1. V_O in amorphous In-Ga-Zn-O (In:Ga:Zn = 5:1:3 at. ratio), N = 168 atoms, sample 5: r2SCAN + transition-state theory (remark: a learned potential made the glass; not checked against measurements) log10 of the diffusivity's Arrhenius prefactor in cm²/s (charge +2, 100 to 400 °C) -1.2
2. hexagonal Ru (P6_3/mmc, hexagonal), randomly distributed substitutional In on Ru sites, 3.1 for every 100 atomic sites of the perfect crystal: r2SCAN on PBEsol geometries density of states at the Fermi level 0.79 states/(eV atom)
3. reaction Al(C2H5)(Cp)* → Al(Cp)* + C2H5* on Al-terminated NiAl(100): r2SCAN+rVV10//rev-vdW-DF2 (remark: the same calculation in rev-vdW-DF2 missed its lab check; an adsorbate's ring lies on the surface, and has nearly left its metal) activation barrier from the adsorbed reactant 0.49 eV
4. clean (0001) surface of β-Si3N4, surface Si atom (bonded to 3 N, and to O of the adsorbate; 0.3 Å below the adsorbate-free surface's top heavy atom; Si-N 1.61 to 1.78 Å, Si-adsorbate O 1.83 Å) beside intact adsorbed hexafluoroacetylacetone (enol), adsorbate coverage of 0.67 per nm²: PBEsol ΔSCF on r2SCAN+rVV10 geometries (remark: its lab check passed, but had no case like this; the surface is metastable, as it has a lower form; at best metastable, as a reacted form is lower) core-level Si 2p3/2 binding energy (from the vacuum level of the adsorbate-free surface, calibrated to one measured line) 107.26 eV, core-level Si 2p3/2 binding-energy shift (relative to the substrate's own line) 0.53 eV
5. β-Ga2O3 (C2/m, monoclinic), complex formed by a C atom occupying an O lattice site and a Li interstitial, charge 0, spin 1/2, on the O site with 4 Ga at a mean 2.01 Å, about C1 symmetry, nucleus: O with 3 Ga at 1.84 to 1.96 Å, 3.03 Å from the atom with the most spin: HSE06 hybrid DFT (remark: this charge is never the stable one) net p spin on the atom (in its PAW sphere) 0.021 electrons
6. amorphous InGaZnO4 quenched at 270 K/ps, Ga atom (neighbours O at 1.78, 1.83 and 1.88 Å; H at 2.08 Å; nearest metal In at 2.72 Å; 2.08 Å from the defect) at an O vacancy holding one H (charge 0; as H on metal; the missing O was bonded to 2 In and 1 Ga; nearest metals In at 2.0 Å, In at 2.1 Å, Ga at 2.2 Å, Ga at 3.4 Å and In at 3.5 Å): LAK on r2SCAN geometries (remark: not checked against measurements; a learned potential made the glass; the structure isn't a minimum in HSE06; the isotropic part lacks core polarization; this form is never the stable one in HSE06) isotropic ⁶⁹Ga hyperfine coupling 456 MHz, principal ⁶⁹Ga hyperfine value (smallest in size) 415 MHz, principal ⁶⁹Ga hyperfine value (middle in size) 421 MHz, principal ⁶⁹Ga hyperfine value (largest in size) 533 MHz
7. initially bare Si(111), with adatoms and rest atoms (2×2), after adsorbing 7.8 F per nm², reaction HF(g) → F(surface) + 1/2 H2(g), 1.53 nm² cell: RPBE//r2SCAN+rVV10 (remark: r2SCAN+rVV10 missed its lab check on metals; a rebuilt layer, which a real surface needn't reach) mean reaction energy (from zero up to this coverage) -1.55 eV
8. cubic GaAs (F-43m, cubic), (111) cleavage, split across an interplanar gap of 2.46 Å, exposing gallium on one face and arsenic on the opposite face: r2SCAN meta-GGA traction (at a rigid opening of 0.15 Å) 9.26 GPa, traction (at a rigid opening of 0.3 Å) 14.3 GPa, traction (at a rigid opening of 0.45 Å) 16.5 GPa, traction (at a rigid opening of 0.6 Å) 17.0 GPa, traction (at a rigid opening of 0.8 Å) 16.5 GPa, traction (at a rigid opening of 1.05 Å) 14.7 GPa
9. TS1 for aqueous H2O2 oxidation of the In-P bond in the InP cluster In(OH)2(H2O)-PH2, 4 further explicit waters, etchant at 1 mol/L, multistep oxidation; at this point: P-O forms, O-O breaks and 2 H transfers: B3LYP-D4/C-PCM In-P distance (bond to the leaving group) 2.524 Å, magnitude of the imaginary frequency 533 cm-1
10. amorphous Ni60Nb40 with one Nb atom replaced by Sn, averaged over the different sites: RPBE on r2SCAN geometries (remark: not checked against measurements; a learned potential made the glass; only 2 sites gave a value) substitution energy (against bulk Sn and bulk Nb) -0.04 eV
11. SiBrI3* → SiI3* + Br* on the Si-terminated (10-11) surface of hexagonal MoSi2: harmonic transition-state theory on r2SCAN+rVV10//rev-vdW-DF2 (remark: the same calculation in rev-vdW-DF2 missed its lab check on barriers) log10 of the forward rate constant in s⁻¹ (200 °C) 4.4, log10 of the forward rate constant in s⁻¹ (300 °C) 5.9, log10 of the forward rate constant in s⁻¹ (400 °C) 6.9, log10 of the reaction probability per collision from the gas (300 °C) -5.8
12. Si3H8(ads) → SiH3SiH2SiH2(ads) + H(ads) on C54 TiSi2(111) (Si termination, CH3 precoverage 10.3 nm⁻²), cell cross-section 1.36 nm^2: harmonic transition-state theory on r2SCAN+rVV10//rev-vdW-DF2 (remark: the same calculation in rev-vdW-DF2 missed its lab check on clean surfaces' barriers; the surface itself rearranges; it may split as it lands; the layer has a lower arrangement that the search missed; the layer rearranges into a lower form than its reference; may include a further rebuilding of the surface; the barrier may be too low, as DFT didn't follow the whole path) log10 of the forward rate constant in s⁻¹ (200 °C) -6.3, log10 of the forward rate constant in s⁻¹ (300 °C) -3.1, log10 of the forward rate constant in s⁻¹ (400 °C) -0.9